With HSE06 ΔSCF on r2SCAN+rVV10 geometries, we obtain for a Hf atom (in C11H13Hf; bonded to 11 C, and to O of the surface) of the adsorbed product of the step O-H* + HfCp2Me2 → O-Hf(C5H5)2Me* + CH4 on hydroxylated (1̄11) surface of monoclinic HfO₂ with 2.3 terminal and 2.3 bridging OH groups per nm² (coverage 0.76 per nm²) (remark: its lab check passed, but had no case like this; its calibration, in a metal, may not carry over; the product may have lower forms; less sure for a transition metal in a compound) a Hf 4f7/2 core-level binding energy (CLBE, from the surface's pre-adsorption vacuum level, aligned to one measured peak) of 20.54 eV.